Computed values

Formula & Symmetry & Functional & Volume per atom [Å³/atom] \\
\hline
FeNi$_{6}$Zn & P4/mmm & r2SCAN meta-GGA & 10.9 \\
Y$_{6}$Se$_{2}$S$_{3}$ & R-3m & r2SCAN meta-GGA & 23.6 \\
Y$_{2}$FeNiAl$_{4}$ & Amm2 & r2SCAN meta-GGA & 18.1 \\
KNa2PSe4 & P-421c & r²SCAN+rVV10 & 25.6 \\